Computed values

| Crystal | Space group | System | Method | Remark | Ballistic electrical conductance for a chemical potential shift of -0.2 eV [G₀] | Ballistic electrical conductance for a chemical potential shift of -0.1 eV [G₀] | Ballistic electrical conductance for a chemical potential shift of +0.1 eV [G₀] | Ballistic electrical conductance for a chemical potential shift of +0.2 eV [G₀] |
|---|---|---|---|---|---|---|---|---|
| NbSi2 | P6222 | free-standing 0.58 nm diameter [10-10] nanowire, 15 atoms per repeat, as Nb5Si10, 300 K, current along the wire | r2SCAN meta-GGA | not checked against measurements; partly reconstructed from the ideal cut | 0.251 | 0.938 | 0.721 | 0.941 |